Computed values

Q: What does r²SCAN give for MnAs2O6 (P-31m)?
A: The maximum site-projected spin moment is 4.588 Bohr magnetons.

Q: What does TASK give for Cd substituting for Bi in YBi2O4Cl (P4/mmm) (25% Cd)?
A: The maximum site-projected spin moment is 0.134 Bohr magnetons.

Task: estimate the GGA-PBEsol result for Hf2TiVO8 (Cmm2).
Answer: maximum site-projected spin moment 0.918 Bohr magnetons

Task: estimate the AM05 result for NiCoBr4 (C2/m).
Answer: maximum site-projected spin moment 2.407 Bohr magnetons

Q: What does BLYP give for the Pb_In defect in InBN2 (P-4m2) (1 of 8 replaced)?
A: The maximum site-projected spin moment is 0.156 Bohr magnetons.

Task: estimate the GGA-PBE result for Ga substituting for Pb in Pb2HfTiO6 (P4mm) (1 in 6) (remark: doubtful).
Answer: maximum site-projected spin moment 0.155 Bohr magnetons

Task: estimate the GGA-PBE result for lacunar spinel GaMo4Se8.
Answer: maximum site-projected spin moment 0.187 Bohr magnetons

Task: estimate the PBEsol+U result for H4FeO2Cl2 (C2/m).
Answer: maximum site-projected spin moment 3.732 Bohr magnetons

Task: estimate the GGA-PBE result for a 2D form of PtMnSe2S2.
Answer: maximum site-projected spin moment 3.019 Bohr magnetons and E_mix (reference: MnPtS4 and MnPtSe4 sheets of the same type) 2.374 meV/atom

Q: What does GGA-PBE give for Rb2MoAgCl6 (Fm-3m)?
A: The maximum site-projected spin moment is 2.864 Bohr magnetons.

Task: estimate the HSE06 result for MnCrAl2O4Cl4 (Fmm2).
Answer: maximum site-projected spin moment 3.372 Bohr magnetons

Task: estimate the r²SCAN result for FeCaP2O7 (P-1).
Answer: maximum site-projected spin moment 3.467 Bohr magnetons